Calculated properties

Crystal; Symmetry; Case; Functional; Remark; Substitution energy [eV]
KRb2Au3Sb2; R-3m; barium substituting for potassium, on 1 of 4 sublattice sites; r²SCAN+rVV10; doubtful: it includes the strain energy of another functional's geometry; -0.31
ordered GeTe0.5Se0.5; R3m; iodine substituting for tellurium (site 2 of 2), on 1 of 8 sublattice sites; revPBE; -; 0.78
argutite (GeO2); -; boron substituting for germanium, on 1 of 8 sublattice sites; LDA; -; 2.23
ordered In1.5Ga0.5O3; R3; tin substituting for indium (site 3 of 3), on 1 of 12 sublattice sites; PET-OMat-S (machine-learned potential); -; 0.30
MgZn2O3; Cm; Al substituting for Zn (site 2 of 4), 1 in 12; PBE; -; -2.74
SrPd2As2; P2/m; Zn substituting for Pd, 1 in 12; PET-OMAD-S (machine-learned potential); -; 0.47
W2MoSi6; C222; niobium substituting for molybdenum, on 1 of 4 sublattice sites; r²SCAN+SOC; -; -0.32
ordered Zr0.5Ti0.5Si2; Amm2; germanium substituting for silicon (site 4 of 4), on 1 of 20 sublattice sites; r2SCAN; -; 0.19